Computed values

trigonal MoWN2 in #156 by GGA-PBEsol → density of states within about 0.2 eV of the Fermi level 0.640 states/eV per atom, shear modulus (Hill average) 77.89 GPa, Young's modulus (Hill average) 215.1 GPa, elastic constant C11 373.7 GPa, elastic constant C12 207.5 GPa, elastic constant C13 248.6 GPa
orthorhombic SbB3N4 in #44 by rVV10 → density of states within about 0.2 eV of the Fermi level 0.210 states/eV per atom
hexagonal WTaTe4 in #187, ε_biax = -3% in the (0001) plane by rev-vdW-DF2 → density of states within about 0.2 eV of the Fermi level 0.717 states/eV per atom, mean in-plane stress, positive in tension -4.612 GPa
CsCl-type AlRu, under 6 GPa by LAK → density of states within about 0.2 eV of the Fermi level 0.755 states/eV per atom, mean Fermi velocity 5.827 10⁵ m/s
SnTiSe4, sheet, both in-plane lattice constants changed by +0.75% by GGA-PBEsol (remark: doubtful) → density of states within about 0.2 eV of the Fermi level 0.229 states/eV per atom
orthorhombic PdGd in #63, -1.5% axial strain along [010] at fixed cross-section by GGA-PBEsol → density of states within about 0.2 eV of the Fermi level 0.739 states/eV per atom, mean Fermi velocity 4.372 10⁵ m/s, spin polarisation near the Fermi level -11.30 %, largest spin moment on one atom 6.837 μB, energy relative to the unstrained cell 2.260 meV/atom, uniaxial stress, positive in tension -2.116 GPa
hexagonal InNiAu in #194 by RPBE → density of states within about 0.2 eV of the Fermi level 0.447 states/eV per atom
cubic Co4NbTi in #216, +3% (110) biaxial strain, out-of-plane dimension fixed by revPBE → density of states within about 0.2 eV of the Fermi level 1.631 states/eV per atom
trigonal PtTaS2Se2 in #164, ε_biax = +1% in the (0001) plane by MS2 → density of states within about 0.2 eV of the Fermi level 0.329 states/eV per atom
antiperovskite RhFe3N, ε_biax = -1% in the (001) plane by GGA-PBEsol → density of states within about 0.2 eV of the Fermi level 1.132 states/eV per atom, spin polarisation near the Fermi level -12.73 %, largest spin moment on one atom 2.367 μB, energy relative to the unstrained cell 2.986 meV/atom, mean in-plane stress, positive in tension -4.208 GPa
monoclinic VW2NbSi5 in #8 by r²SCAN → density of states within about 0.2 eV of the Fermi level 0.272 states/eV per atom
α-NiS in P63/mmc, +2% biaxial strain in the (0001) plane by RPBE → density of states within about 0.2 eV of the Fermi level 0.755 states/eV per atom, mean Fermi velocity 3.345 10⁵ m/s, energy relative to the unstrained cell 8.195 meV/atom, mean in-plane stress, positive in tension 4.266 GPa
tetragonal ZnCdMg2Se4 in #123 by GGA-PBEsol (remark: doubtful) → density of states within about 0.2 eV of the Fermi level 0.114 states/eV per atom
1T-TiSe2, under 3 GPa by DFT-LDA → density of states within about 0.2 eV of the Fermi level 0.341 states/eV per atom, mean Fermi velocity 4.062 10⁵ m/s
rhombohedral NiPtSi4 in #166 by r²SCAN → density of states within about 0.2 eV of the Fermi level 0.305 states/eV per atom
PtNiGeSi in Pm, +1.5% biaxial strain in the (001) plane by GGA-PBEsol → density of states within about 0.2 eV of the Fermi level 0.341 states/eV per atom
cubic AlRhLi2 in #216 by r²SCAN → density of states within about 0.2 eV of the Fermi level 0.315 states/eV per atom, mean Fermi velocity 8.272 10⁵ m/s
B2 AlPt in #221 by r²SCAN → density of states within about 0.2 eV of the Fermi level 0.306 states/eV per atom, mean Fermi velocity 10.81 10⁵ m/s
VPtNi in Pmmm, +1.5% biaxial strain in the (001) plane by GGA-PBE → density of states within about 0.2 eV of the Fermi level 0.843 states/eV per atom
orthorhombic AuCoNbY in #38, under 3 GPa by r²SCAN → density of states within about 0.2 eV of the Fermi level 0.459 states/eV per atom, mean Fermi velocity 3.835 10⁵ m/s
trigonal Cu2Li in #164, fixed LiAg2 cell by GGA-PBE → density of states within about 0.2 eV of the Fermi level 0.351 states/eV per atom, mean Fermi velocity 8.980 10⁵ m/s
orthorhombic Bi8AuPd in #21, ε_biax = -2% in the (100) plane by rev-vdW-DF2 → density of states within about 0.2 eV of the Fermi level 0.573 states/eV per atom
rhombohedral NbZr3C4 in #166, ε_biax = +2% in the (0001) plane by revTPSS → density of states within about 0.2 eV of the Fermi level 0.276 states/eV per atom
trigonal Al2Ga in #164, shear strain of +4.5% between the [1-100] and [0001] directions by MS2 → density of states within about 0.2 eV of the Fermi level 0.379 states/eV per atom
trigonal Ga3N2Sb in #156, ε_biax = +1.5% in the (0001) plane by rev-vdW-DF2 (remark: doubtful: the k-mesh, or the interpolation on it, may be too coarse) → density of states within about 0.2 eV of the Fermi level 0.192 states/eV per atom
rhombohedral GaTlCo4Fe2 in #166 by GGA-PBE (remark: doubtful) → density of states within about 0.2 eV of the Fermi level 0.359 states/eV per atom, spin polarisation near the Fermi level 21.53 %
ZrTiSi2 in Pmn21 by PBE+rVV10L → density of states within about 0.2 eV of the Fermi level 0.292 states/eV per atom
tetragonal Sn2Ru in #140 by r²SCAN → density of states within about 0.2 eV of the Fermi level 0.595 states/eV per atom
Ag2AuSn in P3m1, +1% biaxial strain in the (0001) plane by r2SCAN+D3(BJ) (remark: doubtful) → density of states within about 0.2 eV of the Fermi level 0.304 states/eV per atom
orthorhombic Zn2CaNSb in #47, under 3 GPa by GGA-PBE → density of states within about 0.2 eV of the Fermi level 0.273 states/eV per atom
ZrMoN2 in P-3m1, +1.5% biaxial strain in the (11-20) plane by GGA-PBEsol → density of states within about 0.2 eV of the Fermi level 0.310 states/eV per atom, energy relative to the unstrained cell 9.518 meV/atom, mean in-plane stress, positive in tension 9.301 GPa
trigonal VMnP2 in #164 by DFT-LDA → density of states within about 0.2 eV of the Fermi level 0.823 states/eV per atom, mean Fermi velocity 2.363 10⁵ m/s, spin polarisation near the Fermi level 6.56 %, largest spin moment on one atom 1.443 μB